Compound & Space group & Case & Functional & Remark & Substitutional energy [eV] \\
\hline
AlBP$_{2}$ & Pmn2$_{1}$, no. 31 & zinc substituting for aluminum (Zn$_{\mathrm{Al}}$), 1 in 8 & r²SCAN & - & 0.88 \\
LaAgO & P4/nmm, no. 129 & lead substituting for silver (Pb$_{\mathrm{Ag}}$), 1 in 8 & OFR2 & doubtful: it includes the strain energy of another functional's geometry & -0.40 \\